Formula & Symmetry & System & Theory & Remark & Result & measured \\
\hline
B3 BeSe & - & - & r2SCAN & - & Be RMS displacement per axis at 298 K 0.090 angstrom; Se RMS displacement per axis at 298 K 0.074 angstrom & - \\
BS2 & P2_1/c, #14 & - & r2SCAN and r2SCAN+rVV10 & - & electronic dielectric constant 4.27; vibrational part of the static dielectric constant 0.36; refraction index 2.07; birefringence magnitude 0.704; reflectivity below the band gap 0.121; electronic dipole polarizability 7.60 Å³ per formula unit & - \\
ilmenite CoMnO3 & - & - & r2SCAN+U & - & phonon cutoff frequency 698 cm-1; mean phonon frequency 398 cm-1; ΘD from the first moment of the phonon DOS 763 K; width of the widest forbidden frequency range between phonon bands 53 cm-1; vibrational zero-point energy 73.9 meV per atom; cv at 298 K 0.562 J/(g K) & - \\
Ti2SbP & P63/mmc & - & r2SCAN & - & transition temperature Tc calculated with μ* set to 0.10 0.00 K; transition temperature Tc calculated with μ* set to 0.16 0.00 K & - \\
X1-Lu2O5Si & - & - & r2SCAN & - & electronic dielectric constant 3.50; vibrational part of the static dielectric constant 7.92; refraction index 1.87; birefringence magnitude 0.025; reflectivity below the band gap 0.092; electronic dipole polarizability 10.5 Å³ per formula unit & Lu2O5Si (C2/c): refractive index = 1.82 (298 K, Ce-activated) \\
AuInSe3Sn & Cmcm, #63 & p-type carriers & HSE06 + SOC & - & Seebeck coefficient (1e+18 cm⁻³ doping, 900 K) 125 μV K⁻¹; Seebeck coefficient (1e+19 cm⁻³ doping, 900 K) 342 μV K⁻¹; Seebeck coefficient (1e+20 cm⁻³ doping, 900 K) 182 μV K⁻¹; Seebeck coefficient (1e+21 cm⁻³ doping, 900 K) 55 μV K⁻¹ & - \\
AuCaSn & Imm2, #44 & - & r2SCAN & - & transition temperature Tc calculated with μ* set to 0.10 0.64 K; transition temperature Tc calculated with μ* set to 0.16 0.12 K & - \\
Cl8CoLi6 & Fm-3m, #225 & - & r2SCAN+U & - & calculated lowest direct bandgap 3.32 eV & - \\
In4Sc3Y & Pmma, #51 & Y 3d XPS peak, reference: yttrium, in space group 194 & r2SCAN & - & binding energy relative to the Fermi level 155.79 eV; core-level binding energy shift -0.01 eV; core-level binding energy shift due to initial-state effects 0.03 eV; relaxation contribution to the binding energy shift -0.04 eV & - \\
Ir5Sn7 & I4mm, #107 & - & PBEsol + SOC & - & Drude plasma frequency in the a direction 2.5 eV; Drude plasma energy ħω_p in the c direction 2.2 eV & - \\
LaMg2N4Ta & Pmn2_1, #31 & - & r2SCAN & signs depend on the cell's orientation & d33 coefficient for second-harmonic generation -8.10 pm/V; d31 coefficient for second-harmonic generation 7.36 pm/V; d32 coefficient for second-harmonic generation 3.53 pm/V & - \\
scheelite-type NaO4Tc & - & n-type conduction & HSE06 + SOC & - & maximum power factor per unit relaxation time (PF/τ) at room temperature 6.7 ×10¹⁰ W/(m K² s); maximum power factor per unit relaxation time (PF/τ) at 600 K 14 ×10¹⁰ W/(m K² s); maximum power factor per unit relaxation time (PF/τ) at 900 K 19 ×10¹⁰ W/(m K² s) & - \\
Ca5SnTe6 & C2/m, #12 & - & r2SCAN+rVV10 & - & u_rms(Ca) along a at 298 K 0.114 angstrom; RMS atomic displacement (Ca, b axis, 298 K) 0.114 angstrom; u_rms,∥c(Ca, 298 K) 0.114 angstrom; u_rms(Sn) along a at 298 K 0.123 angstrom; RMS atomic displacement (Sn, b axis, 298 K) 0.124 angstrom; u_rms,∥c(Sn, 298 K) 0.123 angstrom & - \\
AlBiHf2Pd2 & I-42d, #122 & - & r2SCAN + SOC & The undoped crystal's own electrons and holes change the coefficient by 10 μV/K or more up to 10¹⁹ per cm³ at 600 K and up to 10²⁰ at 900 K, and the second set's often at heavier doping and lower temperature too. Those values, of which some even have their sign reversed, hang on the gap, and on giving electrons and holes the same relaxation time. HSE06 gives these bands a gap of 0.56 eV & σ/τ at zero doping and T = 300 K 0.00048 ×10¹⁸ per Ω m s; σ/τ at zero doping and T = 600 K 0.12 ×10¹⁸ per Ω m s; σ/τ at zero doping and T = 900 K 0.96 ×10¹⁸ per Ω m s & - \\
alpha-Na2S2 & P-62m & electrons & r2SCAN + SOC & The undoped crystal's own electrons and holes change the coefficient by 10 μV/K or more up to 10¹⁸ per cm³ at 900 K, and the second set's often at heavier doping and lower temperature too. Those values hang on the gap, and on giving electrons and holes the same relaxation time. r2SCAN usually makes a gap too narrow. HSE06 gives these bands a gap of 1.89 eV & Seebeck coefficient (1e+18 cm⁻³ doping, 300 K) -511 μV K⁻¹; Seebeck coefficient (1e+19 cm⁻³ doping, 300 K) -317 μV K⁻¹; Seebeck coefficient (1e+20 cm⁻³ doping, 300 K) -152 μV K⁻¹; Seebeck coefficient (1e+21 cm⁻³ doping, 300 K) -77 μV K⁻¹ & - \\
AsCeMnO & P4/nmm, #129 & - & r2SCAN & - & formation enthalpy -2.15 eV atom⁻¹ & - \\